Computed values

crystal & symmetry & method & result \\
\hline
tetragonal RuVW & P4/nmm & r²SCAN & unscreened plasma frequency 4.57 eV; rms electron group velocity at EF 4.43 ×10⁵ m/s; ρ0 × λ 11.5 ×10⁻¹⁶ Ω m²; lowest plasma frequency ωp 4.09 eV; Drude plasma energy (maximum over directions) 4.79 eV; resistivity × MFP along the best axis 10.2 ×10⁻¹⁶ Ω m² \\
Sr2AuGa7 & P4mm & r²SCAN & unscreened plasma frequency 4.74 eV; rms electron group velocity at EF 7.65 ×10⁵ m/s; ρ0 × λ 17.9 ×10⁻¹⁶ Ω m²; lowest plasma frequency ωp 3.39 eV; Drude plasma energy (maximum over directions) 5.29 eV; resistivity × MFP along the best axis 14.6 ×10⁻¹⁶ Ω m² \\
Pt3Ag2 & R-3m & r²SCAN & unscreened plasma frequency 6.82 eV; rms electron group velocity at EF 6.01 ×10⁵ m/s; ρ0 × λ 7.59 ×10⁻¹⁶ Ω m²; lowest plasma frequency ωp 4.58 eV; Drude plasma energy (maximum over directions) 7.70 eV; resistivity × MFP along the best axis 6.09 ×10⁻¹⁶ Ω m² \\
monoclinic AgSi4Ti4 & C2/m & r²SCAN & unscreened plasma frequency 2.65 eV; rms electron group velocity at EF 2.95 ×10⁵ m/s; ρ0 × λ 22.5 ×10⁻¹⁶ Ω m²; lowest plasma frequency ωp 2.44 eV; Drude plasma energy (maximum over directions) 2.91 eV; resistivity × MFP along the best axis 20.3 ×10⁻¹⁶ Ω m² \\
monoclinic Mo2Ta8W & C2/m & r²SCAN & unscreened plasma frequency 5.41 eV; rms electron group velocity at EF 4.80 ×10⁵ m/s; ρ0 × λ 8.83 ×10⁻¹⁶ Ω m²; lowest plasma frequency ωp 5.21 eV; Drude plasma energy (maximum over directions) 5.74 eV; resistivity × MFP along the best axis 8.18 ×10⁻¹⁶ Ω m² \\
tetragonal Ga3Pt4ScY2 & P-4m2 & r²SCAN & unscreened plasma frequency 3.43 eV; rms electron group velocity at EF 3.85 ×10⁵ m/s; ρ0 × λ 17.8 ×10⁻¹⁶ Ω m²; lowest plasma frequency ωp 2.73 eV; Drude plasma energy (maximum over directions) 3.73 eV; resistivity × MFP along the best axis 14.6 ×10⁻¹⁶ Ω m² \\
MAB phase AlB2Mn2 & Cmmm & r²SCAN & unscreened plasma frequency 3.74 eV; rms electron group velocity at EF 3.78 ×10⁵ m/s; ρ0 × λ 14.0 ×10⁻¹⁶ Ω m²; lowest plasma frequency ωp 3.48 eV; Drude plasma energy (maximum over directions) 3.95 eV; resistivity × MFP along the best axis 13.0 ×10⁻¹⁶ Ω m² \\
orthorhombic Au4Ge4Sr3 & Immm & r²SCAN & unscreened plasma frequency 3.64 eV; rms electron group velocity at EF 4.94 ×10⁵ m/s; ρ0 × λ 21.1 ×10⁻¹⁶ Ω m²; lowest plasma frequency ωp 2.43 eV; Drude plasma energy (maximum over directions) 4.48 eV; resistivity × MFP along the best axis 14.9 ×10⁻¹⁶ Ω m² \\
monoclinic MnSbZn & P21/m & r²SCAN & unscreened plasma frequency 2.28 eV; rms electron group velocity at EF 3.02 ×10⁵ m/s; ρ0 × λ 32.9 ×10⁻¹⁶ Ω m²; lowest plasma frequency ωp 1.72 eV; Drude plasma energy (maximum over directions) 2.90 eV; resistivity × MFP along the best axis 19.3 ×10⁻¹⁶ Ω m² \\
Hf6PtZn5 & Immm & r²SCAN & unscreened plasma frequency 2.54 eV; rms electron group velocity at EF 2.52 ×10⁵ m/s; ρ0 × λ 20.7 ×10⁻¹⁶ Ω m²; lowest plasma frequency ωp 2.21 eV; Drude plasma energy (maximum over directions) 2.83 eV; resistivity × MFP along the best axis 17.9 ×10⁻¹⁶ Ω m² \\
trigonal Al2Ge2La & P-3m1 & r²SCAN & unscreened plasma frequency 4.43 eV; rms electron group velocity at EF 6.99 ×10⁵ m/s; ρ0 × λ 18.4 ×10⁻¹⁶ Ω m²; lowest plasma frequency ωp 1.92 eV; Drude plasma energy (maximum over directions) 5.25 eV; resistivity × MFP along the best axis 13.4 ×10⁻¹⁶ Ω m² \\
ErIr2Si2 & I4/mmm & r²SCAN & unscreened plasma frequency 4.53 eV; rms electron group velocity at EF 5.89 ×10⁵ m/s; ρ0 × λ 16.6 ×10⁻¹⁶ Ω m²; lowest plasma frequency ωp 3.93 eV; Drude plasma energy (maximum over directions) 5.53 eV; resistivity × MFP along the best axis 11.9 ×10⁻¹⁶ Ω m² \\
tetragonal AlPt9Zr2 & P4/mmm & r²SCAN & unscreened plasma frequency 2.76 eV; rms electron group velocity at EF 3.79 ×10⁵ m/s; ρ0 × λ 27.5 ×10⁻¹⁶ Ω m²; lowest plasma frequency ωp 2.47 eV; Drude plasma energy (maximum over directions) 2.89 eV; resistivity × MFP along the best axis 25.0 ×10⁻¹⁶ Ω m² \\
BaBi & C2/m & r²SCAN+rVV10 & unscreened plasma frequency 1.23 eV; rms electron group velocity at EF 3.65 ×10⁵ m/s; ρ0 × λ 131 ×10⁻¹⁶ Ω m²; lowest plasma frequency ωp 0.78 eV; Drude plasma energy (maximum over directions) 1.50 eV; resistivity × MFP along the best axis 97.5 ×10⁻¹⁶ Ω m² \\
monoclinic Ag2AuMg8 & C2/m & r²SCAN & unscreened plasma frequency 6.25 eV; rms electron group velocity at EF 9.90 ×10⁵ m/s; ρ0 × λ 13.1 ×10⁻¹⁶ Ω m²; lowest plasma frequency ωp 5.46 eV; Drude plasma energy (maximum over directions) 6.77 eV; resistivity × MFP along the best axis 11.5 ×10⁻¹⁶ Ω m² \\
cubic Hf3NZn3 & Fd-3m & r²SCAN & unscreened plasma frequency 1.99 eV; rms electron group velocity at EF 2.33 ×10⁵ m/s; ρ0 × λ 32.5 ×10⁻¹⁶ Ω m² \\
monoclinic CuKMnSe3 & P21/m & r²SCAN & unscreened plasma frequency 1.70 eV; rms electron group velocity at EF 2.67 ×10⁵ m/s; ρ0 × λ 51.0 ×10⁻¹⁶ Ω m²; lowest plasma frequency ωp 0.52 eV; Drude plasma energy (maximum over directions) 2.43 eV; resistivity × MFP along the best axis 25.7 ×10⁻¹⁶ Ω m² \\
rhombohedral AuBi2Pd3Sb6 & R-3 & r²SCAN & unscreened plasma frequency 3.30 eV; rms electron group velocity at EF 5.54 ×10⁵ m/s; ρ0 × λ 26.3 ×10⁻¹⁶ Ω m²; lowest plasma frequency ωp 3.26 eV; Drude plasma energy (maximum over directions) 3.32 eV; resistivity × MFP along the best axis 25.9 ×10⁻¹⁶ Ω m² \\
tetragonal HfNi15Zn4 & P4/mmm & r²SCAN & unscreened plasma frequency 3.55 eV; rms electron group velocity at EF 3.00 ×10⁵ m/s; ρ0 × λ 14.3 ×10⁻¹⁶ Ω m²; lowest plasma frequency ωp 2.45 eV; Drude plasma energy (maximum over directions) 3.99 eV; resistivity × MFP along the best axis 11.0 ×10⁻¹⁶ Ω m² \\
tetragonal Au2PdY3 & P4/mmm & r²SCAN & unscreened plasma frequency 5.35 eV; rms electron group velocity at EF 6.11 ×10⁵ m/s; ρ0 × λ 11.2 ×10⁻¹⁶ Ω m²; lowest plasma frequency ωp 4.91 eV; Drude plasma energy (maximum over directions) 5.56 eV; resistivity × MFP along the best axis 10.5 ×10⁻¹⁶ Ω m² \\
orthorhombic AuGeSi2Sr2 & Fmmm & r²SCAN & unscreened plasma frequency 1.81 eV; rms electron group velocity at EF 5.22 ×10⁵ m/s; ρ0 × λ 79.1 ×10⁻¹⁶ Ω m²; lowest plasma frequency ωp 1.37 eV; Drude plasma energy (maximum over directions) 2.25 eV; resistivity × MFP along the best axis 53.4 ×10⁻¹⁶ Ω m² \\
monoclinic Au2CuMg8 & C2/m & r²SCAN & unscreened plasma frequency 6.21 eV; rms electron group velocity at EF 9.77 ×10⁵ m/s; ρ0 × λ 13.1 ×10⁻¹⁶ Ω m²; lowest plasma frequency ωp 5.34 eV; Drude plasma energy (maximum over directions) 6.61 eV; resistivity × MFP along the best axis 11.5 ×10⁻¹⁶ Ω m² \\
monoclinic CoSb6Zn & C2/m & r²SCAN+rVV10 & unscreened plasma frequency 2.61 eV; rms electron group velocity at EF 4.25 ×10⁵ m/s; ρ0 × λ 33.0 ×10⁻¹⁶ Ω m²; lowest plasma frequency ωp 1.97 eV; Drude plasma energy (maximum over directions) 3.21 eV; resistivity × MFP along the best axis 22.5 ×10⁻¹⁶ Ω m² \\
orthorhombic Ag5La6Sc & Cmmm & r²SCAN & unscreened plasma frequency 2.44 eV; rms electron group velocity at EF 3.01 ×10⁵ m/s; ρ0 × λ 26.6 ×10⁻¹⁶ Ω m²; lowest plasma frequency ωp 2.31 eV; Drude plasma energy (maximum over directions) 2.62 eV; resistivity × MFP along the best axis 24.1 ×10⁻¹⁶ Ω m² \\
monoclinic Pd2PtSe6 & C2/m & r²SCAN+rVV10 & unscreened plasma frequency 0.79 eV; rms electron group velocity at EF 2.12 ×10⁵ m/s; ρ0 × λ 182 ×10⁻¹⁶ Ω m²; lowest plasma frequency ωp 0.73 eV; Drude plasma energy (maximum over directions) 0.86 eV; resistivity × MFP along the best axis 142 ×10⁻¹⁶ Ω m² \\
orthorhombic InLa5Y2 & Fmm2 & r²SCAN & unscreened plasma frequency 1.94 eV; rms electron group velocity at EF 1.78 ×10⁵ m/s; ρ0 × λ 25.0 ×10⁻¹⁶ Ω m²; lowest plasma frequency ωp 1.59 eV; Drude plasma energy (maximum over directions) 2.10 eV; resistivity × MFP along the best axis 21.4 ×10⁻¹⁶ Ω m² \\
hexagonal PdScZn & P-62m & r²SCAN & unscreened plasma frequency 3.52 eV; rms electron group velocity at EF 3.20 ×10⁵ m/s; ρ0 × λ 14.0 ×10⁻¹⁶ Ω m²; lowest plasma frequency ωp 3.21 eV; Drude plasma energy (maximum over directions) 4.06 eV; resistivity × MFP along the best axis 12.0 ×10⁻¹⁶ Ω m² \\
tetragonal Sc2SnY & P4/mmm & r²SCAN & unscreened plasma frequency 3.17 eV; rms electron group velocity at EF 3.91 ×10⁵ m/s; ρ0 × λ 20.2 ×10⁻¹⁶ Ω m²; lowest plasma frequency ωp 2.99 eV; Drude plasma energy (maximum over directions) 3.26 eV; resistivity × MFP along the best axis 19.1 ×10⁻¹⁶ Ω m² \\
A15 Nb3Sn & Pm-3n & r²SCAN & unscreened plasma frequency 3.62 eV; rms electron group velocity at EF 2.63 ×10⁵ m/s; ρ0 × λ 10.8 ×10⁻¹⁶ Ω m²; spin polarization of the current -27 % \\
monoclinic GePSc4Te2 & P2/m & r²SCAN & unscreened plasma frequency 3.22 eV; rms electron group velocity at EF 5.16 ×10⁵ m/s; ρ0 × λ 25.7 ×10⁻¹⁶ Ω m²; lowest plasma frequency ωp 2.49 eV; Drude plasma energy (maximum over directions) 3.64 eV; resistivity × MFP along the best axis 20.8 ×10⁻¹⁶ Ω m² \\
orthorhombic CuO2Ti4 & Cmcm & r²SCAN & unscreened plasma frequency 2.96 eV; rms electron group velocity at EF 2.69 ×10⁵ m/s; ρ0 × λ 16.0 ×10⁻¹⁶ Ω m²; lowest plasma frequency ωp 2.62 eV; Drude plasma energy (maximum over directions) 3.39 eV; resistivity × MFP along the best axis 12.6 ×10⁻¹⁶ Ω m² \\
Hf4BN2 & Cmcm & r²SCAN & unscreened plasma frequency 3.12 eV; rms electron group velocity at EF 4.28 ×10⁵ m/s; ρ0 × λ 24.1 ×10⁻¹⁶ Ω m²; lowest plasma frequency ωp 2.71 eV; Drude plasma energy (maximum over directions) 3.48 eV; resistivity × MFP along the best axis 19.7 ×10⁻¹⁶ Ω m² \\